formula & system & functional & remark & activation barrier relative to the adsorbed reactants [eV] & saddle-point energy relative to the separated-reactant asymptote [eV] & reverse activation energy relative to the adsorbed products [eV] \\
\hline
a-SiO2 with F at an areal density of 4.1 × 10¹⁴ cm⁻² & etch step (*O)SiF3 + HF(g) → *OH + SiF4(g) (HF breaking the last Si-O back bond; once the site has reacted with 2 HF), reaction site: Si, initial bonds to F: 1.56, 1.57 and 1.57 Å, to O: 1.60 Å, bond broken: 1.60 Å, cell area: 1.45 nm² & HSE06-D3(BJ)//r2SCAN+rVV10 with a ωB97M-V cluster correction & r2SCAN+rVV10 missed its lab check on barriers; one patch of a glass that a learned potential made; one site of one small amorphous model; the surface is metastable, as it has a lower form & 1.16 & 0.82 & 1.18 \\